First-principles data

[vdW-DF-C09] BrCs2F [P4/mbm, no. 127]: harmonic mean of the directional hole effective masses = 0.969 mₑ, Voigt–Reuss–Hill shear modulus = 10.17 GPa, isotropic Young's modulus in the Voigt–Reuss–Hill (VRH) scheme = 26.36 GPa, C11 = 33.42 GPa, C12 = 14.65 GPa
[DFT-LDA] GeN4SnZn2 [Pc, no. 7] (remark: doubtful: the differences between the cells may be largely numerical noise or rounding): harmonic mean of the directional hole effective masses = 0.298 mₑ
[RPBE] Ba2O6SnZr [Fm-3m, no. 225], -0.75% [111] uniaxial strain (remark: doubtful): harmonic mean of the directional hole effective masses = 1.194 mₑ
[r2SCAN meta-GGA] Al5As6B [P3m1, no. 156]: harmonic mean of the directional hole effective masses = 0.239 mₑ
[PBE+D3(BJ)] SbScSeTe2 [P2_1/m, no. 11]: harmonic mean of the directional hole effective masses = 0.366 mₑ
[PBE+D3(BJ)] B1 BrNa, -3.6% equibiaxial strain in (001), other strain components zero: harmonic mean of the directional hole effective masses = 0.898 mₑ, energy difference ΔE with respect to the unstrained lattice = 14.61 meV atom⁻¹, avg. in-plane stress (+ = tension) = -2.831 GPa
[AM05] ClLaTe [P4/nmm, no. 129], -3.6% [110] uniaxial strain: harmonic mean of the directional hole effective masses = 0.384 mₑ
[PW91] CdHgBr4 [P-4m2]: harmonic mean of the directional hole effective masses = 0.758 mₑ